Calculated properties

At the r²SCAN with HSE06 band edges level, a missing nitrogen atom in La(CN2)F [Cmcm, #63] (Δμ from equilibrium with the host's decomposition products) shows a formation energy with the Fermi level at midgap of 0.75 eV. According to DFT (r2SCAN), the (121) surface of Ho2AlSi2 [Immm, #71] (outermost layer Ho, subsurface Si) has a WF of 3.50 eV. At the hybrid DFT (HSE06) level, the (10-1) surface of AgHgPS4 [Pc] (ending in half a plane of S over S and AgHgP, from the bulk band edges) shows a conduction band minimum below the vacuum level of 4.64 eV. At the DD-RSH-CAM level, a copper-on-barium antisite defect in BaCu6Ge2S8 [Pbcm, #57] shows an acceptor ionization energy (0/-1) of 0.69 eV, a (0/-1) thermodynamic transition level below the conduction band edge of 1.90 eV, a (-1/-3) thermodynamic transition level above the valence band edge of 2.36 eV and a (-1/-3) thermodynamic transition level below the conduction band edge of 0.22 eV. According to r²SCAN+rVV10 with HSE06 band edges, N on Se's site in CuAlSnSe4 [I-4] (remark: further charges may be stable) has an acceptor ionization energy (0/-1) of 0.58 eV and a (0/-1) thermodynamic transition level below the conduction band edge of 1.01 eV. According to DFT (r2SCAN), the (100) surface of InRhO3 perovskite (outermost layer 2 O, subsurface InO, from the bulk band edges) has a conduction band minimum below the vacuum level of 4.09 eV. At the DFT (r2SCAN) level, the (101) surface of Nb8Ru [I4/mmm, #139] (outermost layer 3 Nb, subsurface Nb2Ru) shows a surface relaxation Δz of the outer Nb atoms (relative to the slab center, outward positive) of -0.19 Å. According to DFT (r2SCAN), the (100) surface of Sc2AlSi2 [P4/mbm] (ending in Al over Si) has a WF of 4.49 eV. According to DFT (r2SCAN), the (011) surface of Nb4Mo3Ru [Pmmm, #47] (outermost layer NbMo, subsurface NbMo and NbMo) has a WF of 3.76 eV. At the DFT (r2SCAN) level, a self-trapped hole in OsSbSe [P21/c] (remark: no self-trapped carrier was found) shows a self-trapping energy of 0.00 eV. At the r²SCAN+U level, the (001) surface of Cr2TeO6 [P42/mnm, #136] (outermost layer CrO2, subsurface TeO2, from the bulk band edges) shows a conduction band minimum below the vacuum level of 3.25 eV. According to r²SCAN+rVV10 with HSE06 band edges, a missing cesium atom in CsErZnSe3 [Cmcm, #63] (Δμ at the growth limit of lowest defect ΔHf) (remark: further charges may be stable) has a formation energy with the Fermi level at midgap of 0.05 eV. At the r²SCAN+rVV10 level, the (100) surface of Y4Sb3 [I-43d] (ending in Sb over 2 Y and, on the other side, ending in 2 Y over 2 Sb) shows an average surface formation energy of 1.08 J m-2 and an average tensile surface stress (τ11 + τ22)/2 of 0.6 N/m. According to DFT (r2SCAN), dilute hafnium incorporated on the niobium sublattice in WC-type NbN has an enthalpy of dissolution per solute atom at saturation of 0.83 eV and a solute misfit volume of 1.7 Å³ per solute atom. At the DFT (r2SCAN) level, Ti migration by the interstitial mechanism in Y2O3 [Ia-3] (bixbyite, charge +4) (remark: r2SCAN's barrier changed by -0.51 eV from the smaller supercell to the larger, so it may not be converged in the cell's size) shows an Em (3D) of 1.83 eV. According to DFT (r2SCAN), a neutral missing vanadium atom in beta-Cu2V2O7 [C2/c, #15] (V-rich chemical potentials) has an unrelaxed defect formation energy of 15.49 eV and a net moment change of 1 μB. According to DFT (r2SCAN), a neutral missing platinum atom in Cu3Au-type Pt3In (Pt-rich chemical potentials) has an unrelaxed defect formation energy of 1.35 eV and a net moment change of 0.0 μB. According to hybrid DFT (HSE06), the (0001) surface of tusionite (MnSn(BO3)2) (outermost layer a half-occupied layer of Mn, subsurface BO3, from the bulk band edges) has a conduction band minimum below the vacuum level of 1.46 eV. According to r²SCAN with HSE06 band edges, Bi vacancy in BiB3O6 [Pca21] (in the growth that favours it most) (remark: further charges may be stable) has an energy of formation for net charge +3 with the electron chemical potential at the VBM of 3.24 eV, an energy of formation for net charge +2 with the electron chemical potential at the VBM of 3.12 eV, an energy of formation for net charge +1 with the electron chemical potential at the VBM of 3.75 eV, an energy of formation for net charge 0 with the electron chemical potential at the VBM of 5.29 eV, an energy of formation for net charge -1 with the electron chemical potential at the VBM of 6.34 eV and an energy of formation for net charge -2 with the electron chemical potential at the VBM of 7.53 eV. According to DFT (r2SCAN), the (11-20) surface of Nd3FeGaSe7 [P63, #173] (outermost layer Nd, subsurface Nd and Se, from the bulk band edges) (remark: 4f levels left out) has a VBM depth below vacuum of 3.65 eV. According to DFT (r2SCAN), the (100) surface of Ta3SiN [Cmcm, #63] (outermost layer Ta3SiN, subsurface Ta3SiN) has a surface relaxation Δz of the outer Ta atoms (relative to the slab center, outward positive) of -0.15 Å, a surface relaxation Δz of the outer Si atoms (relative to the slab center, outward positive) of 0.25 Å and a surface relaxation Δz of the outer N atoms (relative to the slab center, outward positive) of -0.17 Å. According to hybrid DFT (HSE06), interstitial H in Na3BP2 [P21/c] has a (+1/-1) thermodynamic transition level above the valence band edge of 1.01 eV and a (+1/-1) thermodynamic transition level below the conduction band edge of 1.60 eV. At the DFT (r2SCAN) level, the (110) surface of Be2C [Fm-3m] (ending in Be2C over Be2C) shows a surface energy σ of 2.33 J m-2. According to r²SCAN+rVV10 with HSE06 band edges, silicon incorporated on the arsenic sublattice in Ba2Sr3As4 [P21/c, #14] (4e position (0.0, 0.11, 0.61), grown under conditions most conducive to this defect) has an energy of formation for net charge -1 with the electron chemical potential at the VBM of 1.12 eV.